First-principles data

| Compound | Symmetry | Method | Remark | Energy relative to the P63mc structure [meV/atom] |
|---|---|---|---|---|
| rock-salt SiC | - | SevenNet-0 (machine-learned potential) | - | 736.5 |
| MoN | P6$_{3}$/mmc | PET-OMAD-S (machine-learned potential) | doubtful: it includes the strain energy of another functional's geometry | 15.58 |